Simulation summary

amorphous hydrogenated silicon with 10 at.% hydrogen content (simulated as H12Si108), one Xe atom, at one cell's bottleneck, in a ring of 15 Si atoms, centred 1.26 Å from the nearest atom of the undisturbed glass, closest contact Xe to H 2.64 Å / rev-vdW-DF2 on r2SCAN+rVV10 geometries (remark: not checked against measurements; a learned potential made the glass) / permeation energy barrier ΔE_perm (top of the easiest pathway through the glass, with the free gas as zero): 4.29 eV / diffusion barrier (highest point on the lowest-barrier path through the glass, relative to the lowest-energy site): 3.07 eV
Zr2Al2O7 in the amorphous state, one triplet O2 molecule, at one cell's bottleneck, in a ring of 4 Al, 3 Zr and 7 O atoms, centred 1.49 Å from the nearest atom of the undisturbed glass, closest contact O to Al 2.04 Å / PBE0-D3(BJ) on r2SCAN+rVV10 geometries (remark: not checked against measurements; a learned potential made the glass; bonds of the glass change; the search can miss sites where the gas takes an electron or reacts; for the intact gas, which may also react with the glass; the gas is partly an ion, which semilocal DFT favours; a lower path may be missing) / permeation energy barrier ΔE_perm (top of the easiest pathway through the glass, with the free gas as zero): 4.61 eV / diffusion barrier (highest point on the lowest-barrier path through the glass, relative to the lowest-energy site): 3.63 eV
HfAl2O5 in the amorphous state, one H2 molecule / PBE0-D3(BJ) on r2SCAN+rVV10 geometries (remark: not checked against measurements; a learned potential made the glass; for the intact gas, which may also react with the glass; may be too low, as a cell with no path isn't counted; in some cells one of the path's saddles is unconfirmed, so the barrier may be too low) / activation energy for permeation, from the gas phase to the top of the easiest path through the glass (median of 4 cells): 1.52 eV / median diffusion barrier over 4 cells (highest point on the lowest-barrier path through the glass, relative to the lowest-energy site): 1.35 eV
CaMgSi2O6 in the amorphous state, one Ar atom, at one cell's bottleneck, in a ring of 2 Mg, 4 Si and 6 O atoms, centred 1.27 Å from the nearest atom of the undisturbed glass, closest contact Ar to O 2.69 Å / PBE0-D3(BJ) on r2SCAN+rVV10 geometries (remark: not checked against measurements; a learned potential made the glass; bonds of the glass change; the top is approximate, as no saddle converged) / permeation energy barrier ΔE_perm (top of the easiest pathway through the glass, with the free gas as zero): 2.25 eV / diffusion barrier (highest point on the lowest-barrier path through the glass, relative to the lowest-energy site): 1.92 eV
boron-doped amorphous silica (4 B per 15 Si, Si30B8O72 supercell), one H2O molecule, at one cell's bottleneck, in a ring of 8 Si, 2 B and 10 O atoms, centred 2.24 Å from the nearest atom of the undisturbed glass, closest contact H to O 2.07 Å / PBE0-D3(BJ) on r2SCAN+rVV10 geometries (remark: not checked against measurements; the glass is a bond-switching model) / permeation energy barrier ΔE_perm (top of the easiest pathway through the glass, with the free gas as zero): -0.07 eV / diffusion barrier (highest point on the lowest-barrier path through the glass, relative to the lowest-energy site): 0.43 eV
amorphous InGaZnO4, one N2 molecule / PBE0-D3(BJ) on r2SCAN+rVV10 geometries (remark: not checked against measurements; a learned potential made the glass; in some cells the gas reacts beyond the saddle, or the gas is partly an ion, which semilocal DFT favours, or a lower path may be missing, or what the saddle joins is unconfirmed, or the barrier is only a lower bound for its path, or one of the path's saddles is unconfirmed, so the barrier may be too low) / activation energy for permeation, from the gas phase to the top of the easiest path through the glass (median of 5 cells): 4.12 eV / median diffusion barrier over 5 cells (highest point on the lowest-barrier path through the glass, relative to the lowest-energy site): 2.86 eV
amorphous GeSe2, one He atom, at one cell's bottleneck, in a ring of 10 Ge and 10 Se atoms, centred 2.5 Å from the nearest atom of the undisturbed glass, closest contact He to Se 2.70 Å / r2SCAN+rVV10 (remark: not checked against measurements; a learned potential made the glass) / permeation energy barrier ΔE_perm (top of the easiest pathway through the glass, with the free gas as zero): 0.21 eV / diffusion barrier (highest point on the lowest-barrier path through the glass, relative to the lowest-energy site): 0.22 eV / permeation-barrier zero-point correction ΔE_ZPE: 0.03 eV
MgSiO3 in the amorphous state, one triplet O2 molecule, at one cell's bottleneck, in a ring of 3 Mg, 2 Si and 5 O atoms, centred 1.54 Å from the nearest atom of the undisturbed glass, closest contact O to Mg 1.97 Å / rev-vdW-DF2 on r2SCAN+rVV10 geometries (remark: not checked against measurements; a learned potential made the glass; bonds of the glass change; the search can miss sites where the gas takes an electron or reacts; the gas is partly an ion, which semilocal DFT favours; a lower path may be missing) / permeation energy barrier ΔE_perm (top of the easiest pathway through the glass, with the free gas as zero): 3.16 eV / diffusion barrier (highest point on the lowest-barrier path through the glass, relative to the lowest-energy site): 2.92 eV
WO3 in the amorphous state, one He atom, at one supercell's bottleneck, with a closest He–O contact of 4.14 Å and its centre 4.13 Å from the nearest atom of the empty host / r2SCAN on r2SCAN+rVV10 geometries (remark: not checked against measurements; a learned potential made the glass; its cells are open ones, with large voids; the barrier is only a lower bound for its path; a lower path may be missing; the top is approximate, as no saddle converged) / permeation energy barrier ΔE_perm (top of the easiest pathway through the glass, with the free gas as zero): 0.00 eV / diffusion barrier (highest point on the lowest-barrier path through the glass, relative to the lowest-energy site): 0.01 eV
amorphous SnO2, one He atom, at one cell's bottleneck, in a ring of 5 Sn and 5 O atoms, centred 1.44 Å from the nearest atom of the undisturbed glass, closest contact He to O 1.98 Å / PBE0-D3(BJ) on r2SCAN+rVV10 geometries (remark: not checked against measurements; a learned potential made the glass) / permeation energy barrier ΔE_perm (top of the easiest pathway through the glass, with the free gas as zero): 1.72 eV / diffusion barrier (highest point on the lowest-barrier path through the glass, relative to the lowest-energy site): 1.74 eV
amorphous hydrogenated silicon carbonitride (a-SiCN:H) containing 21 at.% hydrogen (Si46N32C26H28 model), one Ne atom, at one cell's bottleneck, in a ring of 10 Si, 7 C and 3 N atoms, centred 1.83 Å from the nearest atom of the undisturbed glass, closest contact Ne to H 1.97 Å / r2SCAN on r2SCAN+rVV10 geometries (remark: not checked against measurements; the glass is a bond-switching model) / permeation energy barrier ΔE_perm (top of the easiest pathway through the glass, with the free gas as zero): 0.33 eV / diffusion barrier (highest point on the lowest-barrier path through the glass, relative to the lowest-energy site): 0.38 eV
LaAlO3 in the amorphous state, one H2O molecule, at one supercell's bottleneck, with a closest H–O contact of 1.40 Å and its centre 1.14 Å from the nearest atom of the empty host / r2SCAN on r2SCAN+rVV10 geometries (remark: not checked against measurements; a learned potential made the glass; bonds of the glass change; for the intact gas, which may also react with the glass; the gas reacts beyond the saddle; one of the path's saddles is unconfirmed, so the barrier may be too low; a lower path may be missing) / permeation energy barrier ΔE_perm (top of the easiest pathway through the glass, with the free gas as zero): 1.78 eV / diffusion barrier (highest point on the lowest-barrier path through the glass, relative to the lowest-energy site): 2.67 eV
La2Si2O7 in the amorphous state, one N2 molecule, at one supercell's bottleneck, with a closest N–O contact of 2.44 Å and its centre 1.68 Å from the nearest atom of the empty host / rev-vdW-DF2 on r2SCAN+rVV10 geometries (remark: not checked against measurements; a learned potential made the glass; bonds of the glass change; what the saddle joins is unconfirmed; the barrier is only a lower bound for its path; one of the path's saddles is unconfirmed, so the barrier may be too low) / permeation energy barrier ΔE_perm (top of the easiest pathway through the glass, with the free gas as zero): 2.32 eV / diffusion barrier (highest point on the lowest-barrier path through the glass, relative to the lowest-energy site): 1.84 eV
amorphous GeO2, one Ar atom, at one cell's bottleneck, in a ring of 7 Ge and 7 O atoms, centred 2.36 Å from the nearest atom of the undisturbed glass, closest contact Ar to O 2.77 Å / r2SCAN on r2SCAN+rVV10 geometries (remark: not checked against measurements; a learned potential made the glass) / permeation energy barrier ΔE_perm (top of the easiest pathway through the glass, with the free gas as zero): 0.78 eV / diffusion barrier (highest point on the lowest-barrier path through the glass, relative to the lowest-energy site): 0.84 eV
amorphous GeSe, one H2O molecule, at one cell's bottleneck, in a ring of 8 Ge and 6 Se atoms, centred 2.29 Å from the nearest atom of the undisturbed glass, closest contact O to Ge 2.09 Å / r2SCAN+rVV10 (remark: not checked against measurements; a learned potential made the glass; a lower path may be missing) / permeation energy barrier ΔE_perm (top of the easiest pathway through the glass, with the free gas as zero): 0.54 eV / diffusion barrier (highest point on the lowest-barrier path through the glass, relative to the lowest-energy site): 1.08 eV / permeation-barrier zero-point correction ΔE_ZPE: 0.06 eV
Ga2O3 in the amorphous state, one Kr atom / r2SCAN+rVV10 (remark: not checked against measurements; a learned potential made the glass; in some cells a lower path may be missing, or the barrier is only a lower bound for its path) / activation energy for permeation, from the gas phase to the top of the easiest path through the glass (median of 5 cells): 4.70 eV / ZPE-corrected permeation barrier (highest point on the lowest-barrier path through the glass, relative to the free gas, median of 5 cells): 4.72 eV / median diffusion barrier over 5 cells (highest point on the lowest-barrier path through the glass, relative to the lowest-energy site): 3.50 eV / median ZPE-corrected diffusion barrier over 5 cells, from the most stable site to the highest point of the easiest path through the amorphous network: 3.50 eV
Sc2O3 in the amorphous state, one He atom, at one cell's bottleneck, in a ring of 4 Sc and 4 O atoms, centred 1.51 Å from the nearest atom of the undisturbed glass, closest contact He to Sc 2.15 Å / PBE0-D3(BJ) on r2SCAN+rVV10 geometries (remark: not checked against measurements; a learned potential made the glass; bonds of the glass change; a lower path may be missing) / permeation energy barrier ΔE_perm (top of the easiest pathway through the glass, with the free gas as zero): 1.94 eV / diffusion barrier (highest point on the lowest-barrier path through the glass, relative to the lowest-energy site): 1.64 eV
Na2Si2O5 in the amorphous state, one He atom, at one cell's bottleneck, in a ring of 3 Na, 2 Si and 5 O atoms, centred 1.96 Å from the nearest atom of the undisturbed glass, closest contact He to Na 2.12 Å / r2SCAN+rVV10 (remark: not checked against measurements; a learned potential made the glass) / permeation energy barrier ΔE_perm (top of the easiest pathway through the glass, with the free gas as zero): 0.41 eV / diffusion barrier (highest point on the lowest-barrier path through the glass, relative to the lowest-energy site): 0.44 eV / permeation-barrier zero-point correction ΔE_ZPE: 0.05 eV
ZnSnO3 in the amorphous state, one H2 molecule / PBE0-D3(BJ) on r2SCAN+rVV10 geometries (remark: not checked against measurements; a learned potential made the glass; for the intact gas, which may also react with the glass; in some cells one of the path's saddles is unconfirmed, so the barrier may be too low, or a lower path may be missing, or the gas reacts beyond the saddle, or the energy may include a settling of the glass) / activation energy for permeation, from the gas phase to the top of the easiest path through the glass (median of 3 cells): 1.58 eV
non-crystalline SiO2 with 1 mol of OH per 6 mol of Si (simulation cell Si36O75H6), one CO2 molecule, at one cell's bottleneck, in a ring of 11 Si and 11 O atoms, centred 1.91 Å from the nearest atom of the undisturbed glass, closest contact O to H 2.18 Å / rev-vdW-DF2 on r2SCAN+rVV10 geometries (remark: not checked against measurements; the glass is a bond-switching model) / permeation energy barrier ΔE_perm (top of the easiest pathway through the glass, with the free gas as zero): 1.15 eV / diffusion barrier (highest point on the lowest-barrier path through the glass, relative to the lowest-energy site): 1.46 eV
Y2Si2O7 in the amorphous state, one N2 molecule, at one cell's bottleneck, in a ring of 2 Y, 3 Si and 5 O atoms, centred 1.74 Å from the nearest atom of the undisturbed glass, closest contact N to O 2.35 Å / rev-vdW-DF2 on r2SCAN+rVV10 geometries (remark: not checked against measurements; a learned potential made the glass; bonds of the glass change; a lower path may be missing) / permeation energy barrier ΔE_perm (top of the easiest pathway through the glass, with the free gas as zero): 3.78 eV / diffusion barrier (highest point on the lowest-barrier path through the glass, relative to the lowest-energy site): 3.43 eV
As2Se3 in the amorphous state, one He atom, at one supercell's bottleneck, with a closest He–As contact of 2.77 Å and its centre 2.47 Å from the nearest atom of the empty host / r2SCAN on r2SCAN+rVV10 geometries (remark: not checked against measurements; a learned potential made the glass) / permeation energy barrier ΔE_perm (top of the easiest pathway through the glass, with the free gas as zero): 0.37 eV / diffusion barrier (highest point on the lowest-barrier path through the glass, relative to the lowest-energy site): 0.33 eV
SiOₓ glass (x = 1.75, simulated as Si40O70), one He atom, at one cell's bottleneck, in a ring of 10 Si and 9 O atoms, centred 2.19 Å from the nearest atom of the undisturbed glass, closest contact He to O 2.36 Å / r2SCAN+rVV10 (remark: not checked against measurements; the glass is a bond-switching model) / permeation energy barrier ΔE_perm (top of the easiest pathway through the glass, with the free gas as zero): 0.25 eV / diffusion barrier (highest point on the lowest-barrier path through the glass, relative to the lowest-energy site): 0.30 eV / permeation-barrier zero-point correction ΔE_ZPE: 0.04 eV
amorphous ZrSiO4, one H2O molecule, at one cell's bottleneck, in a ring of 4 Zr, 3 Si and 7 O atoms, centred 1.6 Å from the nearest atom of the undisturbed glass, closest contact H to O 1.71 Å / rev-vdW-DF2 on r2SCAN+rVV10 geometries (remark: not checked against measurements; a learned potential made the glass; for the intact gas, which may also react with the glass) / permeation energy barrier ΔE_perm (top of the easiest pathway through the glass, with the free gas as zero): 0.63 eV / diffusion barrier (highest point on the lowest-barrier path through the glass, relative to the lowest-energy site): 1.76 eV